DFT results

At the DFT-r2SCAN level, FeGeAsO in Pmc21 shows an unsigned quadrupole coupling constant (QCC) of O of 3.80 MHz and a highest O NQR frequency of 1.13 MHz.
According to DFT-r2SCAN, RbKBeH4 in Cmcm has an unsigned quadrupole coupling constant (QCC) of K of 4.03 MHz, a highest K NQR frequency of 2.03 MHz, an electric field gradient V_zz at Be of -0.045 ×10²¹ V/m², an EFG asymmetry (Be) of 0.86, an unsigned quadrupole coupling constant (QCC) of Be of 0.058 MHz and a highest Be NQR frequency of 0.032 MHz.
According to DFT-r2SCAN, Ba2MgAu6Si in R-3m has an unsigned quadrupole coupling constant (QCC) of Mg of 12.4 MHz, a highest Mg NQR frequency of 3.73 MHz, an electric field gradient V_zz at Si of 1.80 ×10²¹ V/m² and an EFG asymmetry (Si) of 0.00.
At the DFT-r2SCAN level, CaRhCuGe2 in I-4m2 shows an unsigned quadrupole coupling constant (QCC) of Ge of 27.6 MHz and a highest Ge NQR frequency of 4.21 MHz.
At the DFT-r2SCAN level, SrLaIn4 in Imm2 shows an unsigned quadrupole coupling constant (QCC) of La of 9.41 MHz and a highest La NQR frequency of 1.98 MHz.
According to DFT-r2SCAN, HfTiSnC in P63mc has an unsigned quadrupole coupling constant (QCC) of Ti of 9.71 MHz, a highest Ti NQR frequency of 2.08 MHz, an electric field gradient V_zz at Sn of -29.0 ×10²¹ V/m², an EFG asymmetry (Sn) of 0.00, an electric field gradient V_zz at C of 0.17 ×10²¹ V/m² and an EFG asymmetry (C) of 0.00.
At the DFT-r2SCAN level, LaCrSi in Pnma shows an unsigned quadrupole coupling constant (QCC) of Cr of 3.26 MHz, a highest Cr NQR frequency of 1.80 MHz, an electric field gradient V_zz at Si of 1.52 ×10²¹ V/m² and an EFG asymmetry (Si) of 0.11.
At the DFT-r2SCAN level, HfZrN in P3m1 shows an unsigned quadrupole coupling constant (QCC) of Zr of 4.09 MHz, a highest Zr NQR frequency of 1.23 MHz, an electric field gradient V_zz at N of -0.37 ×10²¹ V/m², an EFG asymmetry (N) of 0.00, an unsigned quadrupole coupling constant (QCC) of N of 0.181 MHz and a highest N NQR frequency of 0.136 MHz.
At the DFT-r2SCAN level, Nb5AlSb2 in I4/mcm shows an unsigned quadrupole coupling constant (QCC) of Sb of 193 MHz and a highest Sb NQR frequency of 56.3 MHz.
At the DFT-r2SCAN level, U3Cu3Sb4 in I-43d shows an unsigned quadrupole coupling constant (QCC) of Sb of 225 MHz and a highest Sb NQR frequency of 66.9 MHz.
At the DFT-r2SCAN level, BaPdO(AsO4) in C2/c shows an unsigned quadrupole coupling constant (QCC) of As of 49.9 MHz and a highest As NQR frequency of 26.5 MHz.
At the DFT-r2SCAN level, Ba(SCN)2 in C2/c shows an unsigned quadrupole coupling constant (QCC) of S of 35.9 MHz and a highest S NQR frequency of 17.9 MHz.
According to DFT-r2SCAN, KLiPa2S5 in I4/mcm has an unsigned quadrupole coupling constant (QCC) of Li of 0.075 MHz and a highest Li NQR frequency of 0.037 MHz.
According to DFT-r2SCAN, Li2BaSrAsP in P3m1 has an unsigned quadrupole coupling constant (QCC) of Sr of 5.55 MHz, a highest Sr NQR frequency of 0.925 MHz, an electric field gradient V_zz at As of 2.96 ×10²¹ V/m², an EFG asymmetry (As) of 0.00, an unsigned quadrupole coupling constant (QCC) of As of 22.3 MHz and a highest As NQR frequency of 11.1 MHz.
At the r2SCAN+rVV10 level, Hg4Te2SeS in I-42m shows an unsigned quadrupole coupling constant (QCC) of S of 3.79 MHz and a highest S NQR frequency of 1.90 MHz.
According to DFT-r2SCAN, ThMo6S8 in R-3 has an unsigned quadrupole coupling constant (QCC) of Mo of 1.67 MHz and a highest Mo NQR frequency of 0.444 MHz.
At the DFT-r2SCAN level, NbMnSi in Pnma shows an unsigned quadrupole coupling constant (QCC) of Mn of 9.90 MHz, a highest Mn NQR frequency of 2.74 MHz, an electric field gradient V_zz at Si of 0.42 ×10²¹ V/m² and an EFG asymmetry (Si) of 0.41.
According to DFT-r2SCAN, Ca2Zn6Sn in P-3m1 has an unsigned quadrupole coupling constant (QCC) of Zn of 6.82 MHz, a highest Zn NQR frequency of 1.92 MHz, an electric field gradient V_zz at Sn of 4.70 ×10²¹ V/m² and an EFG asymmetry (Sn) of 0.00.
At the r2SCAN+rVV10 level, Ca2LaCuSe4 in Cmcm shows an unsigned quadrupole coupling constant (QCC) of La of 45.9 MHz, a highest La NQR frequency of 9.49 MHz, an electric field gradient V_zz at Cu of 1.76 ×10²¹ V/m², an EFG asymmetry (Cu) of 0.49, an unsigned quadrupole coupling constant (QCC) of Cu of 9.38 MHz and a highest Cu NQR frequency of 4.88 MHz.
According to DFT-r2SCAN, LaMg2GeN in Cmcm has an unsigned quadrupole coupling constant (QCC) of Mg of 9.76 MHz, a highest Mg NQR frequency of 2.91 MHz, an electric field gradient V_zz at Ge of 2.86 ×10²¹ V/m², an EFG asymmetry (Ge) of 0.57, an unsigned quadrupole coupling constant (QCC) of Ge of 13.5 MHz and a highest Ge NQR frequency of 2.20 MHz.
According to r2SCAN+U, CaVAs2O7 in P21/c has an unsigned quadrupole coupling constant (QCC) of V of 4.51 MHz and a highest V NQR frequency of 0.908 MHz.
At the DFT-r2SCAN level, Gd3Mg3PtGe2 in P-62m shows an unsigned quadrupole coupling constant (QCC) of Mg of 5.04 MHz, a highest Mg NQR frequency of 1.39 MHz, an electric field gradient V_zz at Ge of -5.30 ×10²¹ V/m², an EFG asymmetry (Ge) of 0.04, an unsigned quadrupole coupling constant (QCC) of Ge of 25.1 MHz and a highest Ge NQR frequency of 4.18 MHz.
At the r2SCAN+rVV10 level, (NO2)RuF6 in Cmmm shows an unsigned quadrupole coupling constant (QCC) of N of 0.190 MHz, a highest N NQR frequency of 0.171 MHz, an electric field gradient V_zz at O of 12.9 ×10²¹ V/m², an EFG asymmetry (O) of 0.01, an unsigned quadrupole coupling constant (QCC) of O of 7.96 MHz and a highest O NQR frequency of 2.39 MHz.
According to DFT-r2SCAN, La2TiCuAs2O2 in P-4m2 has an unsigned quadrupole coupling constant (QCC) of Ti of 0.664 MHz, a highest Ti NQR frequency of 0.141 MHz, an electric field gradient V_zz at Cu of 1.50 ×10²¹ V/m², an EFG asymmetry (Cu) of 0.03, an unsigned quadrupole coupling constant (QCC) of Cu of 7.96 MHz and a highest Cu NQR frequency of 3.98 MHz.
At the DFT-r2SCAN level, Ca2Ni15Cu2 in R-3m shows an unsigned quadrupole coupling constant (QCC) of Cu of 11.6 MHz and a highest Cu NQR frequency of 5.78 MHz.
According to r2SCAN+U, Mg14MnCrO16 in Pmmm has an unsigned quadrupole coupling constant (QCC) of Cr of 27.5 MHz and a highest Cr NQR frequency of 15.5 MHz.
According to DFT-r2SCAN, HfCrP in Pnma has an unsigned quadrupole coupling constant (QCC) of Cr of 5.96 MHz, a highest Cr NQR frequency of 3.21 MHz, an electric field gradient V_zz at P of 1.35 ×10²¹ V/m² and an EFG asymmetry (P) of 0.66.
At the DFT-r2SCAN level, CaY2Sc in R3m shows an unsigned quadrupole coupling constant (QCC) of Sc of 2.76 MHz and a highest Sc NQR frequency of 0.591 MHz.
According to DFT-r2SCAN, NaCuZnF6 in P-31c has an unsigned quadrupole coupling constant (QCC) of Cu of 0.762 MHz, a highest Cu NQR frequency of 0.381 MHz, an electric field gradient V_zz at Zn of 2.41 ×10²¹ V/m², an EFG asymmetry (Zn) of 0.00, an unsigned quadrupole coupling constant (QCC) of Zn of 7.12 MHz and a highest Zn NQR frequency of 2.14 MHz.
According to DFT-r2SCAN, KNaF2 in R-3m has an unsigned quadrupole coupling constant (QCC) of Na of 1.67 MHz, a highest Na NQR frequency of 0.833 MHz, an electric field gradient V_zz at F of -0.22 ×10²¹ V/m² and an EFG asymmetry (F) of 0.00.
According to DFT-r2SCAN, ScZrZnAl in P4mm has an unsigned quadrupole coupling constant (QCC) of Zr of 7.10 MHz, a highest Zr NQR frequency of 2.13 MHz, an electric field gradient V_zz at Zn of 2.03 ×10²¹ V/m², an EFG asymmetry (Zn) of 0.00, an unsigned quadrupole coupling constant (QCC) of Zn of 5.98 MHz and a highest Zn NQR frequency of 1.79 MHz.
According to DFT-r2SCAN, NaNbS2 in P63/mmc has an unsigned quadrupole coupling constant (QCC) of Nb of 28.4 MHz, a highest Nb NQR frequency of 4.74 MHz, an electric field gradient V_zz at S of -1.67 ×10²¹ V/m², an EFG asymmetry (S) of 0.00, an unsigned quadrupole coupling constant (QCC) of S of 2.80 MHz and a highest S NQR frequency of 1.40 MHz.